| Compound | Symmetry | Method | Mean atomic volume [A^3/atom] |
|---|---|---|---|
| Ti2CoNi | P4/mmm, #123 | DFT (r2SCAN) | 13.4 |